Calculated properties

[DFT (LDA)] monoclinic ZrLi4CO6 [C2], at 16 GPa: computed band gap = 4.15 eV
[SCAN] trigonal CuAuI2 [P3m1]: computed band gap = 0.40 eV
[revPBE] monoclinic AlZnRe2Mo2 [Cm], +1.2% biaxial strain in the (100) plane: computed band gap = 0.00 eV
[rSCAN] LaTaO4 [P-4m2], at 4.5 GPa: computed band gap = 2.34 eV
[PBE+D3] monoclinic silver carbonate, +2.4% shear strain between [100] and [010]: computed band gap = 0.46 eV [lab value: unstrained Ag2CO3 (monoclinic, P21/m): band gap = 2.5 eV]
[DFT-r2SCAN] orthorhombic GaAgSTe [Fmmm], at 1 GPa: computed band gap = 0.00 eV
[DFT-PBEsol] Bi3SbTe6, free-standing 2D crystal: computed band gap = 0.82 eV
[AM05] tetragonal Ta5As4 [I4/m], on the lattice of Mo5As4: computed band gap = 0.00 eV
[DFT-PBEsol] PbCo2CO [Fmmm]: computed band gap = 0.00 eV
[DFT-PBEsol] NiFe [Pmmn]: computed band gap = 0.00 eV
[GW (G0W0@PBE)] rocksalt rubidium chloride: computed band gap = 7.67 eV [lab value: band gap = 8.3 eV]
[HSE06@PBE] tetragonal SrLaGaO4 (strontium lanthanum gallate) [I4mm], -1.5% biaxial strain in the (100) plane: computed band gap = 5.21 eV